{"compound": "Y4Ag2ZnAl(10-10) slab", "space_group": "R-3m, rhombohedral", "system": "film 4.4 angstroms in thickness", "method": "HSE06", "remark": "doubtful: it includes the strain energy of another functional's geometry", "surface energy [J/m2]": 1.20}
{"compound": "La2SeSTe4", "system": "neutral La vacancy (next to 4 S, 1 Se and 4 Te) in a sheet, 32-atom cell", "method": "PBEsol", "remark": "doubtful", "WF [eV]": 5.18}